* single NbOCl2 sheet adopting the NbOI2 crystal structure, at +4% strain along the halogen-bridged axis with the other axis held, uniform polarization reversal at fixed lattice, at the transition state: r²SCAN+rVV10 (remark: not checked against measurements) d_min(Nb–O) for Nb with CN = 6 1.82 angstrom, d_max(Nb–O) for 6-coordinated Nb 2.05 angstrom, d_min(Nb–Cl) for Nb with CN = 6 2.45 angstrom, d_max(Nb–Cl) for 6-coordinated Nb 2.55 angstrom